Computed values

crystal & case & theory & ¹⁴N isotropic hyperfine coupling constant [MHz] & ¹⁴N dipolar HFCC A$_{dip}$ (A∥ = A$_{iso}$ + 2A_dip) [MHz] & ¹⁴N nuclear quadrupole coupling constant [MHz] & EFG asymmetry parameter η & ∫(ρ↑ − ρ↓) dV over the atom's Voronoi cell [electrons] & site-projected net spin of s character (PAW sphere) [electrons] \\
\hline
wurtzite AlN & Zn$_{\mathrm{Al}}$–Si$_{\mathrm{Al}}$ pair, charge +1, spin 1/2, about C1 symmetry, nucleus: N with 3 Al at 1.85 to 1.89 Å and 1 Zn at 1.95 Å, 3.28 Å from the atom with the most spin & HSE06 hybrid DFT & 2.94 & 3.76 & 1.15 & 0.39 & 0.070 & 0.002 \\